First-principles data

Crystal & Symmetry & Case & Theory & ⟨d$_{NN}$⟩ [Å] & Minimum first-shell coordination distance d$_{min}$ of S [Å] & First-shell S bond distance (max.) [Å] \\
\hline
zinc-blende ZnS & F$\bar{4}$3m & +6.75% shear, axes [110] and [001] & r²SCAN & 2.315 & 2.315 & 2.357 \\